Simulation summary

Formula & System & Theory & Remark & Impurity segregation energy at its preferred segregation site, relative to its preferred site in bulk copper (negative if bound) [eV] \\
\hline
P-doped Σ7 (321)[1̄11] symmetric tilt grain boundary of fcc Cu & number of solute atoms per unit GB area = 1.05 nm⁻² & DFT (r2SCAN) & this method missed its lab check & -0.90 \\